Computed values

[r²SCAN+U] Sr₆MgW₄O₁₈ in P1: m_e* (16° from [001]) = 11 m_0, conduction-band effective mass 21° off the bc-plane normal = 20 m_0
[r2SCAN] Sr₃Mg₂In₉ in Immm: ω_p = 4.00 eV, root-mean-square Fermi velocity = 6.68 ×10⁵ m/s, λ × ρ_0 = 21.8 ×10⁻¹⁶ Ω m², lowest plasma frequency ω_p = 3.71 eV, largest principal value of ω_p = 4.53 eV, best-axis ρλ = 18.8 ×10⁻¹⁶ Ω m²
[r2SCAN] Sc₂GaGe₂ in Immm: mean imaginary dielectric constant ε₂ due to interband transitions at wavelengths of 800 to 2500 nm = 29
[r2SCAN] Ti₃Zn₂ in I4/mmm: Ti 3d PDOS at E_F (states/eV/Ti atom) = 1.11, Zn 3d PDOS at E_F (states/eV/Zn atom) = 0.014